We ran r2SCAN+rVV10 on amorphous La89Al11 oxide (remark: a learned potential made the glass; this method failed its lab check; its conductivities tend to be low) and found that its κAF at 300 K is 0.717 W m-1 K-1 and its α(300 K) is 0.344 mm²/s.
We ran r2SCAN+rVV10 on amorphous Sb37Ge24Se39 (remark: a learned potential made the glass; this method failed its lab check; its conductivities tend to be low) and found that its κAF at 300 K is 0.158 W m-1 K-1 and its α(300 K) is 0.116 mm²/s.
We ran r2SCAN+rVV10 on amorphous Hf–Ti–Ta–O (20.7 at.% Hf, 8.9 at.% Ti, 3.3 at.% Ta and 67.2 at.% O) (remark: a learned potential made the glass; this method failed its lab check; its conductivities tend to be low) and found that its κAF at 300 K is 0.850 W m-1 K-1 and its α(300 K) is 0.333 mm²/s.
We ran r2SCAN+rVV10 on amorphous Sn–In–O (19.2 at.% Sn, 17 at.% In and 63.8 at.% O) (remark: a learned potential made the glass; this method failed its lab check; its conductivities tend to be low) and found that its κAF at 300 K is 0.809 W m-1 K-1 and its α(300 K) is 0.329 mm²/s.
We ran r2SCAN+rVV10 on amorphous Si–Al–Zr–O–N (20.3 at.% Si, 13.4 at.% Al, 2.5 at.% Zr, 60 at.% O and 3.8 at.% N) (remark: a learned potential made the glass; this method failed its lab check; its conductivities tend to be low) and found that its κAF at 300 K is 0.970 W m-1 K-1 and its α(300 K) is 0.478 mm²/s.
When amorphous Zr85Hf15 oxide is calculated with r2SCAN+rVV10 (remark: a learned potential made the glass; this method failed its lab check; its conductivities tend to be low), the κAF at 300 K is 0.996 W m-1 K-1 and the α(300 K) is 0.394 mm²/s.
When amorphous GeAsSe (atomic ratio Ge:As:Se = 30:25:45) is calculated with r2SCAN+rVV10 (remark: a learned potential made the glass; this method failed its lab check; its conductivities tend to be low), the κAF at 300 K is 0.168 W m-1 K-1 and the α(300 K) is 0.118 mm²/s.
We ran r2SCAN+rVV10 on amorphous Al55Si45 oxynitride with 30% N (remark: a learned potential made the glass; this method failed its lab check; its conductivities tend to be low) and found that its κAF at 300 K is 1.27 W m-1 K-1 and its α(300 K) is 0.577 mm²/s.
When amorphous InGeSeS (atomic ratio In:Ge:Se:S = 16:18:37:29) is calculated with r2SCAN+rVV10 (remark: a learned potential made the glass; this method failed its lab check; its conductivities tend to be low), the κAF at 300 K is 0.171 W m-1 K-1 and the α(300 K) is 0.124 mm²/s.
When amorphous Zr–Si–Sr–O (20.9 at.% Zr, 9.4 at.% Si, 4.5 at.% Sr and 65.2 at.% O) is calculated with r2SCAN+rVV10 (remark: a learned potential made the glass; this method failed its lab check; its conductivities tend to be low), the κAF at 300 K is 0.818 W m-1 K-1 and the α(300 K) is 0.362 mm²/s.
We ran r2SCAN+rVV10 on amorphous GeSeS (atomic ratio Ge:Se:S = 31:19:50) (remark: a learned potential made the glass; this method failed its lab check; its conductivities tend to be low) and found that its κAF at 300 K is 0.183 W m-1 K-1 and its α(300 K) is 0.145 mm²/s.
When amorphous C86Si14 at 2.737 g/cm³ is calculated with r2SCAN+rVV10 (remark: a learned potential made the glass; this method failed its lab check; its conductivities tend to be low), the κAF at 300 K is 1.48 W m-1 K-1 and the α(300 K) is 0.736 mm²/s.
We ran r2SCAN+rVV10 on amorphous Si–B–O (23 at.% Si, 12.4 at.% B and 64.6 at.% O) (remark: a learned potential made the glass; this method failed its lab check; its conductivities tend to be low) and found that its κAF at 300 K is 0.812 W m-1 K-1 and its α(300 K) is 0.506 mm²/s.
We ran r2SCAN+rVV10 on amorphous Sn70Si30 oxide (remark: a learned potential made the glass; this method failed its lab check; its conductivities tend to be low) and found that its κAF at 300 K is 0.660 W m-1 K-1 and its α(300 K) is 0.293 mm²/s.
When amorphous Ta–Si–O (18.2 at.% Ta, 12.1 at.% Si and 69.7 at.% O) is calculated with r2SCAN+rVV10 (remark: a learned potential made the glass; this method failed its lab check; its conductivities tend to be low), the κAF at 300 K is 0.628 W m-1 K-1 and the α(300 K) is 0.321 mm²/s.
We ran r2SCAN+rVV10 on amorphous Ta–Lu–Al–O (17.8 at.% Ta, 11.5 at.% Lu, 3.6 at.% Al and 67.1 at.% O) (remark: a learned potential made the glass; this method failed its lab check; its conductivities tend to be low) and found that its κAF at 300 K is 0.713 W m-1 K-1 and its α(300 K) is 0.302 mm²/s.
We ran r2SCAN+rVV10 on amorphous In–Ga–O (22.8 at.% In, 17.2 at.% Ga and 60 at.% O) (remark: a learned potential made the glass; this method failed its lab check; its conductivities tend to be low) and found that its κAF at 300 K is 0.800 W m-1 K-1 and its α(300 K) is 0.319 mm²/s.
We ran r2SCAN+rVV10 on amorphous InGeSe (atomic ratio In:Ge:Se = 11:19:70) (remark: a learned potential made the glass; this method failed its lab check; its conductivities tend to be low) and found that its κAF at 300 K is 0.146 W m-1 K-1 and its α(300 K) is 0.110 mm²/s.
We ran r2SCAN+rVV10 on amorphous Al–Ca–O (22.6 at.% Al, 21.7 at.% Ca and 55.7 at.% O) (remark: a learned potential made the glass; this method failed its lab check; its conductivities tend to be low) and found that its κAF at 300 K is 1.05 W m-1 K-1 and its α(300 K) is 0.472 mm²/s.
When amorphous SiB0.563N0.521 (mass density 2.576 g cm⁻³) is calculated with r2SCAN+rVV10 (remark: a learned potential made the glass; this method failed its lab check; its conductivities tend to be low), the κAF at 300 K is 0.915 W m-1 K-1 and the α(300 K) is 0.454 mm²/s.
We ran r2SCAN+rVV10 on amorphous Sn42In37Zn21 oxide (remark: a learned potential made the glass; this method failed its lab check; its conductivities tend to be low) and found that its κAF at 300 K is 0.791 W m-1 K-1 and its α(300 K) is 0.314 mm²/s.
When amorphous Ga7Se93 is calculated with r2SCAN+rVV10 (remark: a learned potential made the glass; this method failed its lab check; its conductivities tend to be low), the κAF at 300 K is 0.140 W m-1 K-1 and the α(300 K) is 0.108 mm²/s.
When amorphous BC:H (25 at.% B, 43 at.% C and 32 at.% H, mass density 2.374 g cm⁻³) is calculated with r2SCAN+rVV10 (remark: a learned potential made the glass; the glass is under strong stress; this method failed its lab check; its conductivities tend to be low), the κAF at 300 K is 1.58 W m-1 K-1 and the α(300 K) is 0.688 mm²/s.
When amorphous InGeSe (atomic ratio In:Ge:Se = 14:40:46) is calculated with r2SCAN+rVV10 (remark: a learned potential made the glass; this method failed its lab check; its conductivities tend to be low), the κAF at 300 K is 0.219 W m-1 K-1 and the α(300 K) is 0.144 mm²/s.